Calculated properties

Compound  Symmetry  Theory  Result
ZnSb₃O₈  Immm  r²SCAN  mass density 6.47 g/cm^3; energy above the lowest-energy combination of other phases 82 meV/atom; cohesive energy (E_coh) 4.15 eV/atom; N(EF) 0.10 per eV per atom
Zr₃Pd₃Sb₄  I-43d  r²SCAN  mass density 8.58 g/cm^3; energy above the lowest-energy combination of other phases 58 meV/atom; cohesive energy (E_coh) 4.71 eV/atom